Simulation summary

* am-InGaZnO4, O atom (bonded to 1 In, 1 Ga and 2 Zn; 3.43 Å from the defect) at an O vacancy (charge 0; the missing O was bonded to 2 Ga and 1 Zn; nearest metals Ga at 2.3 Å, Zn at 2.7 Å, Ga at 3.1 Å, Ga at 3.2 Å and Zn at 3.5 Å): DFT (r2SCAN) (remark: not checked against measurements; a learned potential made the glass; includes a lasting rearrangement of the glass; with the core hole its sign may differ) O 1s binding energy shift without final-state effects, relative to the O average in the defect-free film 0.23 eV, initial-state O 1s core-level binding energy shift relative to the same atom in the defect-free structure 0.27 eV
* amorphous SiO2 with 4.1 OH per nm², RuO4 adsorbed on a full inhibitor layer of methanesulfonic acid (bound by MeSO3H + OH* → CH3SO3* + H2O; 3.4 per nm²), less one molecule per cell,, 1.45 nm² cell: transition-state theory on HSE06-D3(BJ)//r2SCAN+rVV10 (remark: not checked against measurements; one patch of a glass that a learned potential made; the slab has a lower form; with estimated vibrations) Arrhenius parameter Ea of molecular desorption at 250 °C 0.52 eV, 150 °C rate constant for desorption as the intact molecule, as log10(k/s⁻¹) 9.2, 250 °C rate constant for desorption as the intact molecule, as log10(k/s⁻¹) 10.4, 350 °C rate constant for desorption as the intact molecule, as log10(k/s⁻¹) 11.2